Calculated properties

Within PBEsol, PdZn8 (space group I4/mmm) is found to have a c33 of 141.5 GPa, a c44 of 33.05 GPa, a polycrystalline Poisson's ratio ν (Hill average) of 0.372, a longitudinal sound speed in the polycrystalline material of 4.221 km s⁻¹, a transverse acoustic velocity vT in polycrystalline form of 1.903 km s⁻¹ and a Debye temperature ΘD from the average sound velocity of 266.9 K. Within r2SCAN+rVV10, a neutral Ta vacancy (site 1 of 2) in a sheet of Ta2W2MoS10 (30-atom cell) is found to have a work function of 5.90 eV. Within r²SCAN, the point defect He_i (q = 0) in Sc3Ir2Cu (space group Cmmm) (24-atom cell) is found to have a DOS near EF (about ±0.4 eV) of 0.437 states/eV per atom. Within r²SCAN, the point defect Fe_In (next to 4 Sb) in In5P2AsSb2 (space group F222) (1 in 15) is found to have a substitution energy of 1.42 eV. Within r²SCAN, the point defect Ti_Hf (q = 0) in HfTi3N4 (space group I4/mmm) (32-atom cell) is found to have an average displacement of first-nearest-neighbor atoms away from the defect site of -0.028 angstrom and a maximum atomic displacement in the host lattice of 0.051 angstrom. Within PBEsol, K substituting for Sr in SrCuZn3 (space group C2/c) (1 in 6) is found to have a substitution energy of 1.63 eV. The point defect Va_Ge (q = 0) (site 4 of 5) in Ge5Se2Te3 (space group Cm) (30-atom cell, from the pure elements) was studied in r2SCAN-L (remark: doubtful: it includes the strain energy of another functional's geometry), where its formation energy E_f equals 0.42 eV. The (100) surface of Pb3SSe2 (space group P21/m) (14.8 Å film) was studied in vdW-DF-C09, where its calculated energy gap equals 0.70 eV. Within PBEsol, Ba2Sc2Au2Te5Se (space group Pm) is found to have a V/N of 28.9 Å³/atom. Within BEEF-vdW, an isolated sheet of SnTiNb2S8 (space group C2) (2 layers) is found to have a cleavage energy Ecl of 0.19 J m-2. RuCuO4 (space group P2_1/c) was studied in SevenNet-0 (machine-learned potential), where its polycrystalline shear modulus in the Voigt-Reuss-Hill approximation equals 37.90 GPa, its Young's modulus E in the Hill approximation equals 104.3 GPa, its polycrystalline Poisson's ratio ν (Hill average) equals 0.375, its longitudinal sound speed in the polycrystalline material equals 5.616 km s⁻¹, its transverse acoustic velocity vT in polycrystalline form equals 2.508 km s⁻¹ and its Debye temperature ΘD from the average sound velocity equals 384.7 K. Within r²SCAN, Ba5SrLa2In8 (space group I4/mmm) (remark: doubtful: the cell and its end members may not have kept one structure) is found to have a mixing enthalpy with respect to P4/mmm Sr3LaIn4 and P4/mmm Ba3LaIn4 of -3.908 meV atom⁻¹. Within r2SCAN+SOC, the point defect Bi_Sb in HfTiSb (space group P4/nmm) (1 in 8) is found to have a substitution energy of 1.29 eV. Tl substituting for In (site 2 of 3) in Hf6In5Sb (space group Cmmm) (1 in 15) was studied in HSE06, where its DOS near EF (about ±0.4 eV) equals 0.462 states/eV per atom. The point defect S_Sn (q = 0) (next to 3 S) in Sn2SSe (space group R3m) (28-atom cell) was studied in SCAN+rVV10, where its calculated largest energy gap near the Fermi level equals 0.510 eV and its calculated energy gap between occupied and unoccupied states equals 0.000 eV. La6NiSn2 (space group Fm-3m) was studied in PBEsol, where its V/N equals 29.3 Å³/atom. A (100) film of La5Ir2Zn5 (about 12 Å thick (on the ordered crystal's own axes), with Nd for the outermost La) was studied in PBEsol (remark: doubtful: the cells may differ in a second way, such as a distortion that only some of them made, so their differences needn't come from the stated change), where its work function equals 2.80 eV. Within LDA, the (101) surface of SrRhGa (space group P4/nmm) (7.5 Å film) (remark: doubtful: it includes the strain energy of another functional's geometry) is found to have a surface formation energy of 1.16 J m-2. The point defect Va_Cr (q = 0) in BaInCrF6 (space group P3m1) (54-atom cell) was studied in HSE06 (remark: doubtful: the run may have ended in a false, metastable or unconverged electronic or spin state), where its calculated largest energy gap near the Fermi level equals 1.540 eV, its calculated energy gap between occupied and unoccupied states equals 1.540 eV and its net spin magnetisation per cell equals 16 μB. A neutral Li vacancy (site 1 of 2) in Li3IrO4 (space group P-1) (32-atom cell) was studied in r²SCAN, where its average displacement of first-nearest-neighbor atoms away from the defect site equals 0.072 angstrom and its maximum atomic displacement in the host lattice equals 0.093 angstrom. Within PBEsol, a (11-20)-cut slab of BaAlSnH (about 11 Å thick (on the ordered crystal's own axes)) is found to have a unit cell dimension a of 5.166 angstrom, a lattice parameter b of 7.917 angstrom and a distance between the outermost atomic planes of 11.42 angstrom. In3GaP4 (space group Pm-3m) was studied in WC+SOC, where its DOS near EF (about ±0.4 eV) equals 0.468 states/eV per atom. Within HSE06, the (110) surface of FePd2Cu (space group P4/mmm) (7.7 Å film) is found to have a total magnetic moment per atom of 0.98 μB/atom. Within PBEsol, ScCr2Te4 (space group C2/m) is found to have a DOS near EF (about ±0.2 eV) of 0.538 states/eV per atom, a degree of spin polarisation around EF of 46.84 %, a polycrystalline shear modulus in the Voigt-Reuss-Hill approximation of 29.89 GPa, a Young's modulus E in the Hill approximation of 74.25 GPa, a maximum site-projected spin moment of 3.227 μB and a polycrystalline Poisson's ratio ν (Hill average) of 0.242.